DFT results

CoPtGa₂Te₆ (#11) by r2SCAN+rVV10 → enthalpy of formation -0.3 eV atom⁻¹
Co₂TiS₄ (#164) by r2SCAN meta-GGA → magnetic moment per atom 0.0 μB per atom
CuIn₃O₆ (#206) by r2SCAN meta-GGA → magnetic moment per atom 0.0 μB per atom
In₂TiF₆ (#164) by r2SCAN+U → magnetic moment per atom 0.0 μB per atom
Mg₂VO₄ (#11) by r2SCAN meta-GGA → crystallographic density Dx 3.75 g/cc, energy relative to competing phases 131 meV per atom, atomisation energy per atom 5.51 eV atom⁻¹, DOS at EF 0.22 per eV per atom [experiment: Mg2VO4 (spinel, Fd-3m): density = 3.66 g/cm³ (X-ray density)]
Mn3P2 (P42/nmc) by r2SCAN+rVV10 → average volume per atom 18 Å³ per atom
RuSi₂O₇ (#11) by r2SCAN+rVV10 → crystallographic density Dx 3.34 g/cc, energy relative to competing phases 223 meV per atom, atomisation energy per atom 5.62 eV atom⁻¹, DOS at EF 0.21 per eV per atom
BaOs₂O₆ (#162) by r2SCAN meta-GGA → magnetic moment per atom 0.0 μB per atom
BaSm2Mn2Sb4 (I-42d) by r2SCAN meta-GGA → maximum spin polarization of the current over all directions 0.00 %, max. AM spin splitting 0.00 eV, avg. altermagnetic splitting ΔE_avg 0.000 eV, energy gain of the most stable altermagnetic configuration over the lowest non-altermagnetic one -4.7 meV per magnetic atom
Mg3NiTi5N9 (C2/m), double counting: fixed, bands: r2scan, kelvin: 600 by r2SCAN+DMFT at 600 K with a fixed double counting → magnetic-ion contribution to the states at the poorer edge of the DMFT gap (0 if there is no gap or a wide band sets it) 0.00 %
Sc₂ZrO₅ (#14) by r2SCAN meta-GGA → calculated energy band gap 4.3 eV
Hg7BeSe8 (F-43m) by r2SCAN+rVV10 → enthalpy of formation -0.3 eV atom⁻¹
RaGeF₆ (#216) by r2SCAN meta-GGA → crystallographic density Dx 4.85 g/cc, energy relative to competing phases 60 meV per atom, atomisation energy per atom 4.62 eV atom⁻¹
MoBe₁₂ (#139) by r2SCAN meta-GGA → crystallographic density Dx 3.11 g/cc, energy relative to competing phases -25 meV per atom, atomisation energy per atom 4.07 eV atom⁻¹, DOS at EF 0.12 per eV per atom [experiment: density = 3.03 g/cm³ (X-ray density)]
Ni3Cu (I4/mmm) by r2SCAN meta-GGA → highest magnetic moment on any atom 0.75 μ_B, volume magnetization μ0M 0.52 T, spin polarization ratio at the Fermi energy (absolute value) 63 %, FM stabilisation energy against the most favourable competing order 55 meV per magnetic atom
NaCl-type SnSe by r2SCAN+rVV10 → modulus of rigidity 33 GPa, Young's modulus E 83 GPa [experiment: SnSe (Pnma): shear modulus = 9.7 GPa (ultrasonic pulse echo); SnSe (α, Pnma): Young's modulus = 39 GPa]